Crystal & Symmetry & System & Theory & Remark & Distance between Si and its nearest neighbor P in the +4 charge state [Å] & Distance between Si and its nearest neighbor P in the 0 charge state [Å] \\
\hline
ordered In$_{0.25}$Al$_{0.75}$P & #215 & Si at an interstitial site, an ordered alloy & HSE06 & the guest may have taken a host atom's site & 2.25 & 2.27 \\